α-cristobalite SiO2(101) with 4.9 Si-H per nm², etch step (*O)3SiH + HCl(g) → (*O)3SiCl + H2(g) (HCl replacing H), in-plane cell area of 1.63 nm²
functional: transition-state theory on rev-vdW-DF2//r²SCAN+rVV10
remark: r2SCAN+rVV10 missed its lab check on barriers
base-10 logarithm of the reaction rate in s⁻¹ per unoccupied site, starting from the gaseous reactant at 1 Torr and 25 °C: -21.9
base-10 logarithm of the reaction rate in s⁻¹ per unoccupied site, starting from the gaseous reactant at 1 Torr and 250 °C: -11.4
base-10 logarithm of the reaction rate in s⁻¹ per unoccupied site, starting from the gaseous reactant at 1 Torr and 600 °C: -5.6
log10 of the forward rate constant (s⁻¹) at 25 °C, starting from the adsorbed reactant: -16.2
log10 of the forward rate constant (s⁻¹) at 250 °C, starting from the adsorbed reactant: -4.2

H-covered Si(001)-2×1, reaction SiHCl3(g) + H* → SiHCl2* + HCl(g) (exchange with a surface group; the two bonds swap partners) at a surface Ge atom next to Si, surface supercell of 2.36 nm²
functional: transition-state theory on RPBE//r²SCAN+rVV10
remark: not checked against measurements
log₁₀ of the rate of crossing the barrier from the gas, per free site, in s⁻¹, at p = 1 Torr and T = 400 °C: -16.5
log₁₀ of the rate of crossing the barrier from the gas, per free site, in s⁻¹, at p = 1 Torr and T = 600 °C: -12.2
log₁₀ of the rate of crossing the barrier from the gas, per free site, in s⁻¹, at p = 1 Torr and T = 800 °C: -9.4
log₁₀ of the rate of crossing the barrier from the gas, per free site, in s⁻¹, at p = 1 Torr and T = 1000 °C: -7.4

Si(001)-(2×1):H with non-rebonded SB steps, reaction SiCl4(g) + H* → SiCl3* + HCl(g) (exchange with a surface group; the two bonds swap partners) at a surface Si atom at a step's edge, surface supercell of 4.73 nm²
functional: transition-state theory on RPBE//r²SCAN+rVV10
remark: not checked against measurements
log₁₀ of the rate of crossing the barrier from the gas, per free site, in s⁻¹, at p = 1 Torr and T = 400 °C: -23.6
log₁₀ of the rate of crossing the barrier from the gas, per free site, in s⁻¹, at p = 1 Torr and T = 600 °C: -17.6
log₁₀ of the rate of crossing the barrier from the gas, per free site, in s⁻¹, at p = 1 Torr and T = 800 °C: -13.8
log₁₀ of the rate of crossing the barrier from the gas, per free site, in s⁻¹, at p = 1 Torr and T = 1000 °C: -11.2

β-Si3N4(0001) with a NH2 coverage of 6.0 nm⁻² and a NH coverage of 6.0 nm⁻², etch step (*N)2SiF2 + H(g) → (*N)SiHF2 + *N• (H• breaking the Si-N back bond, from the Si side; once the site has reacted with 1 HF; the site also has a dative bond to *NH2), cell area 1.50 nm²
functional: transition-state theory on r²SCAN+rVV10
remark: this method missed its lab check on barriers; a lower path may exist; semilocal DFT tends to lower or remove radicals' barriers
log10 of the rate per vacant site in s⁻¹ for barrier crossing from the gas phase, 1 Torr and 25 °C: -2.4
log10 of the rate per vacant site in s⁻¹ for barrier crossing from the gas phase, 1 Torr and 250 °C: 0.6
log10 of the rate per vacant site in s⁻¹ for barrier crossing from the gas phase, 1 Torr and 600 °C: 2.2

otherwise hydrogen-terminated 4H-SiC(0001) surface with steps one bilayer high, reaction C2H2(g) → C2H2* (addition to dangling bonds; one C atom bonds to the bare site) at a bare C atom at a step's edge, H* on an C next to the site, 2.62 nm² cell
functional: transition-state theory on r²SCAN+rVV10
remark: this method missed its lab check on barriers
log₁₀ of the rate of crossing the barrier from the gas, per free site, in s⁻¹, at p = 1 Torr and T = 1100 °C: 2.9
log₁₀ of the rate of crossing the barrier from the gas, per free site, in s⁻¹, at p = 1 Torr and T = 1350 °C: 3.0
log₁₀ of the rate of crossing the barrier from the gas, per free site, in s⁻¹, at p = 1 Torr and T = 1600 °C: 3.2

otherwise H-covered Ge(001)-2×1, reaction SiH4(g) → SiH3* + H* (dissociative adsorption) at the two atoms of one dimer (bare Ge and bare Ge), 2.56 nm² cell
functional: transition-state theory on r²SCAN+rVV10
remark: this method missed its lab check on barriers
log₁₀ of the rate of crossing the barrier from the gas, per free site, in s⁻¹, at p = 1 Torr and T = 300 °C: 1.1
log₁₀ of the rate of crossing the barrier from the gas, per free site, in s⁻¹, at p = 1 Torr and T = 400 °C: 1.4
log₁₀ of the rate of crossing the barrier from the gas, per free site, in s⁻¹, at p = 1 Torr and T = 500 °C: 1.7
base-10 logarithm of the rate constant (s⁻¹) at 300 °C, with the adsorbed state as the initial state: 7.9
base-10 logarithm of the rate constant (s⁻¹) at 400 °C, with the adsorbed state as the initial state: 8.5
base-10 logarithm of the rate constant (s⁻¹) at 500 °C, with the adsorbed state as the initial state: 9.0